First-principles data

monoclinic lutetium gallium oxide LuGa₃O₆ (#8), biaxial ε_∥ = -1.2%, (010) plane; PBE; E(ε) − E(0): 3.249 meV/atom; average in-plane stress (tensile positive): -3.383 GPa
Nb5Ti3N8 (P2/m), -3% uniaxial strain along [010]; PBEsol; E(ε) − E(0): 10.09 meV/atom; uniaxial stress σ (positive in tension): -10.35 GPa
trigonal TiO₂ (titania) (#152), +1.5% [0001] uniaxial strain, lateral dimensions fixed; LDA (remark: doubtful: it includes the strain energy of another functional's geometry); E(ε) − E(0): 9.234 meV/atom
monoclinic GeO₆Si₂ (#5), biaxial ε_∥ = +1%, (001) plane; PBE; E(ε) − E(0): 0.444 meV/atom; average in-plane stress (tensile positive): 0.800 GPa